Computed values

formula & system & theory & avg. NN distance r$_{NN}$ [Å] & film thickness measured between the outermost atomic centers [Å] & shortest nearest-neighbor distance [Å] \\
\hline
scheelite LiYF$_{4}$ (1 0 1) surface & 9.3 Å thick film & HSE06 hybrid DFT & 1.953 & 8.853 & 1.817 \\